When the (110) surface of chalcopyrite ZnSiAs2 (I-42d) (sites: 1) is calculated with RPA, on RPBE's structures, the adsorption energy of CO in the random phase approximation is -0.08 eV. When a (101) slab of CaPdCu (Imma) is calculated with RPA, on RPBE's structures, the adsorption energy of CO in the random phase approximation is -0.92 eV.